DFT results

When Li6Sn2SiF18 in P3 is calculated with hybrid DFT (HSE06), the ΔHf is -2.98 eV/atom.
When the Cu(Ge) defect (site 3 of 3) in CaGe2O5 in P-1 (1 in 8) is calculated with r2SCAN+D3(BJ) (remark: doubtful: it includes the strain energy of another functional's geometry), the substitutional energy is 6.07 eV.
We ran DFT (r2SCAN) on the S(Sb) defect in Sc4AsSbBi2 in P2/m (1 in 4) and found that its unit-cell edge length a is 7.084 Å, its b is 4.083 Å, its lattice parameter c is 7.165 Å, its doped-site bond distance d_avg, averaged over the 6 nearest neighbours is 2.769 Å and its per-atom volume change ΔV/V0 is -2.059 %.
We ran DFT (r2SCAN) on the Pd(Mo) defect in epsilon-molybdic oxide (1 in 8) and found that its net spin magnetisation per cell is 2 μ_B and its max. atomic spin moment ms is 0.823 μ_B.
We ran r2SCAN+D3(BJ)-ATM+SOC on Ga7AlP2Sb6 in R3m (remark: doubtful: it includes the strain energy of another functional's geometry) and found that its ΔHf is -0.24 eV/atom.
When In5AsSb4 in Imm2 is calculated with DFT (PBEsol), the lowest zone-center optical phonon frequency (negative if imaginary) is 34.45 cm⁻¹.
We ran r2SCAN+rVV10 on Sc4Ge2O in I4/mmm and found that its atomic volume is 17.9 A^3/atom.
We ran DFT (PBEsol) on the neutral V(Cl) defect (site 1 of 3) in a sheet of silver cobalt chloride (AgCoCl3) (20-atom cell) (remark: not the ground state) and found that its ionization energy is 5.76 eV.
When the neutral V(Sr) defect in strontium lanthanum silver germanide (SrLaAg2Ge2) in P-3m1 (24-atom cell) is calculated with DFT (r2SCAN), the mean radial shift ⟨Δr⟩ of the defect's first neighbours (negative if inward) is -0.004 Å and the maximum host-atom displacement is 0.074 Å.
When Sr2CaAg3 in P-3m1 is calculated with PET-OMAD-S (machine-learned potential), the ΔHf is -0.23 eV/atom.
When the Te(P) defect in chalcopyrite-type CuPN2 (1 in 8) is calculated with DFT (PBEsol), the net spin magnetisation per cell is 0.910 μ_B and the max. atomic spin moment ms is 0.109 μ_B.
When a (010)-oriented surface of intermetallic Fe5Ir in Cmmm (17.3 Å film) is calculated with hybrid DFT (HSE06), the calculated band gap is 0.00 eV.
We ran DD-r2SCANH on Sr2AlNbO6 in Fm-3m and found that its calculated largest spacing between adjacent energy levels near the Fermi level is 5.264 eV and its calculated energy separation between the highest filled and lowest empty states is 5.264 eV.
We ran hybrid DFT (HSE06) on a (11-20)-oriented surface of Cd4HgS2Se3 in R3m (4.2 Å film) and found that its ionization energy is 6.28 eV.
When a (100)-oriented surface of lanthanum copper nickel germanide (LaCuNiGe2) in I-4m2 (4.2 Å film) is calculated with DFT (r2SCAN), the mean NN distance is 2.456 Å, the slab thickness between the outermost nuclei is 2.986 Å and the minimum distance between any two atoms is 2.338 Å.
When Bi substituting for Mo in MoAl5 in R-3c (1 in 8) is calculated with OFR2 (remark: doubtful: it includes the strain energy of another functional's geometry), the substitutional energy is 5.08 eV.
We ran DFT (PBEsol) on the (010) surface of Ba4SrAu in P21/m (4.2 Å film) and found that its calculated band gap is 0.00 eV.
We ran r2SCAN+SOC on a neutral Ta-on-Ti antisite in Ti2Ta5Nb in I4/mmm (32-atom cell, from the pure elements) and found that its defect formation energy is -0.19 eV.
We ran hybrid DFT (HSE06) on a (001)-oriented surface of titanium vanadium nitride (Ti3V2N4) in C2/m (18.6 Å film) and found that its N(E) within ~0.2 eV of EF is 0.296 states/eV per atom.
We ran r2SCAN+D3(BJ) on a 2D sheet of AlB7N4P4 in Cm (2 layers) (remark: doubtful: the k-mesh, or the interpolation on it, may be too coarse) and found that its work function φ is 5.22 eV.
When Ba2SrCa in R3m is calculated with DFT (PBEsol), the N(E) within ~0.2 eV of EF is 1.358 states/eV per atom and the average band velocity magnitude at EF is 2.345 10⁵ m/s.
When Be2GeSiAs2P2 in P1 is calculated with OFR2, the calculated band gap is 0.79 eV.
We ran rMS-RPBEl on the (010) surface of CaPtGa2 in Cmcm (15.1 Å film) (remark: doubtful: it includes the strain energy of another functional's geometry) and found that its surface energy is 0.81 J/m^2.
We ran DFT (r2SCAN) on the neutral V(Ge) defect (site 1 of 11) in tin germanide (SnGe15) in Amm2 (32-atom cell, Sn-rich) and found that its defect formation energy is 2.63 eV.